Calculated properties

1. silicon (Fd$\bar{3}$m, #227), substitutional W on the Si site at the 90° Shockley partial dislocation, Burgers vector 1/6⟨112⟩, line along ⟨110⟩, glide plane (111), core structure: glide set, with the double-period reconstruction, one defect per 15.4 Å of line: HSE06 on r2SCAN geometries (remark: not checked against measurements) most stable charge state (at the core, Fermi level at mid-gap) -1 e, most stable charge state (in the bulk, Fermi level at mid-gap) 0.00 e, transition level above the bulk valence band (0/-1, at the core) 0.54 eV, transition level above the bulk valence band (0/-1, in the bulk) 1.11 eV
2. bixbyite indium(III) oxide (Ia$\bar{3}$, #206), zinc–germanium defect pair (Zn$_{\mathrm{In}}$–Ge$_{\mathrm{In}}$), charge +1, spin 1/2, on the In site with 6 O at a mean 2.18 Å and the In site with 6 O at a mean 2.19 Å, about C1 symmetry, nucleus: In with 6 O at 2.11 to 2.43 Å, 2.43 Å from the atom with the most spin: HSE06 (remark: a lower, rearranged state exists) quadrupole coupling eQVzz/h of ¹¹⁵In -134 MHz, field-gradient asymmetry η 0.19, net spin on the atom (in its Voronoi cell) -0.004 electrons, net s spin on the atom (in its PAW sphere) -0.008 electrons, net p spin on the atom (in its PAW sphere) -0.005 electrons, net d spin on the atom (in its PAW sphere) 0.007 electrons
3. interstitial H near the interface of SiO2 on Si(001) (model 3), 1.3 Å into the amorphous SiO2 from interface 1, bonded to 1 Si at charge +1, bonded to 1 Si at charge -1: HSE06 (remark: one site in one model; its rebonding leaves an atom further out short of a bond; the H stays a proton, with its electrons on the stack's own atoms; this method missed its lab check) effective correlation energy U (charge 0) -0.32 eV
4. W(CH3) adsorbed on Si-terminated tetragonal WSi2(112) precovered with 4.8 CH per nm², 1.24 nm² cell: RPBE//rev-vdW-DF2 (remark: the same calculation in rev-vdW-DF2 missed its lab check on clean surfaces; the surface itself rearranges) formation energy (against W(s), CH4(g) and H2(g)) 1.07 eV, change in adsorption energy from the clean surface (positive if weaker) 0.02 eV
5. gas-phase dissociative electron attachment e⁻ + AsMe2(OtBu) → AsMe(OtBu) + CH3⁻: PBE0-D3(BJ)//ωB97X-D3(BJ) (remark: not checked against measurements) thermochemical threshold energy at 0 K 2.70 eV
6. Ru(0001) with a quarter monolayer of atomic oxygen adsorbed at hcp hollows in a (2×2) arrangement, C atom (in C6H5S; bonded to H and 2 C, and to Ru of the surface; C-C 1.41 to 1.44 Å, C-surface Ru 2.36 Å) of reacted PhSH (split into C6H5S (on O and Ru) and H (on Ru)), adsorbed at an areal density of 0.99/nm²: r2SCAN ΔSCF on r2SCAN+rVV10 geometries (remark: not checked against measurements; other products may be lower) core-level C 1s binding-energy shift (relative to C bonded to H and 2 C in gaseous PhSH, C-C 1.39 to 1.40 Å, after adding the adsorbate-free surface's work function) -0.71 eV, initial-state part of the C 1s shift (relative to C bonded to H and 2 C in gaseous PhSH, C-C 1.39 to 1.40 Å, after adding the adsorbate-free surface's work function) 2.01 eV, final-state (screening) part of the C 1s shift (relative to C bonded to H and 2 C in gaseous PhSH, C-C 1.39 to 1.40 Å, after adding the adsorbate-free surface's work function) -2.72 eV
7. [Ti(H$_2$PO$_4$)(H$_3$PO$_4$)(OH)(H$_2$O)$_3$]²⁺ dissolved in water, octahedral, singlet, ligand bound by 2 phosphoryl O, protonated at phosphoryl O ×5; ligand, in any protonation state: phosphate: ωB97M-V/SMD//B3LYP-D4 with no outer waters lowest Wiberg bond order from Ti to the ligand's phosphoryl O 0.63, highest Wiberg bond order from Ti to the ligand's phosphoryl O 0.77, Wiberg bond order from Ti to hydroxide 1.30, lowest Wiberg bond order from Ti to water 0.31, highest Wiberg bond order from Ti to water 0.42
8. gallium nitride, sulfur–phosphorus defect pair (S$_{\mathrm{N}}$–P$_{\mathrm{N}}$), charge +1, C1 symmetry, local vibrational mode: the highest of 3, in a phonon gap: HSE06 at r2SCAN's lattice (remark: its lab check passed, but had no case like this) harmonic wavenumber 498 cm-1
9. gas-phase dissociative ionization e⁻ + TeCl(OtBu) → Te(OtBu) + Cl⁺ + 2 e⁻: B2GP-PLYP-D3(BJ)//ωB97X-D3(BJ) (remark: not checked against measurements) thermochemical threshold energy at 0 K 15.57 eV
10. (100) surface of TiN, initially bare, where 2.8 N per nm² are each replaced by 3 F, recoil ejection of TiF4 from the surface, 9.062 eV recoil along the outward surface normal applied to TiF$_4$ as a unit, bridging ligands included, 1 Ti-N and 4 F-Ti surface bonds, Ti 0.20 Å beneath the topmost atom, 0.71 nm² supercell, T = 0 K, single MD trajectory: r2SCAN molecular dynamics force pulling the TiF4 back (at 15.37 fs) 5.43 eV/Å, force pulling the TiF4 back (at 32.11 fs) 2.44 eV/Å, force pulling the TiF4 back (at 51.76 fs) 1.74 eV/Å, force pulling the TiF4 back (at 74.22 fs) 0.87 eV/Å, force pulling the TiF4 back (at 96.67 fs) 0.54 eV/Å, force pulling the TiF4 back (at 120.72 fs) 0.19 eV/Å
11. N3≡Ga• dangling bond near the SiO$_2$/Al$_{0.25}$Ga$_{0.75}$N polar-face interfaces, 0.6 Å into the Al0.25Ga0.75N from interface 1, the metal face, (0001), of Al0.25Ga0.75N against SiO2, total charge 0, reaction: Ga-H + H′2 → Ga-H′ + HH′: HSE06 + transition-state theory with a kT/h prefactor (remark: one path at one site in one model; more than one step, with one saddle converged; not checked against measurements) log10 of the zero-point-corrected forward rate per second (at 125 °C) 5.9, log10 of the zero-point-corrected forward rate per second (at 400 °C) 9.0, log10 of the zero-point-corrected reverse rate per second (at 125 °C) 5.9, log10 of the zero-point-corrected reverse rate per second (at 400 °C) 9.0
12. non-crystalline In-Zn oxide of metal composition In:Zn = 5:1, In atom (bonded to 6 O; 3.91 Å from the defect) at an O vacancy with one H 3.4 Å away (charge -1; as H on metal; the missing O was bonded to 3 In and 1 Zn; the metals nearest to the vacant site are In at 1.7 Å, In at 2.0 Å, In at 2.4 Å, In at 2.5 Å and Zn at 3.7 Å): r2SCAN (remark: such values missed their lab check, which had only other elements; a learned potential made the glass; the structure isn't a minimum in HSE06; it may ionize in a larger cell; metals trap two of the electrons, and in HSE06 such forms are almost never as stable as charge +1) quadrupole coupling C_Q of ¹¹⁵In 332 MHz, field-gradient asymmetry η 0.73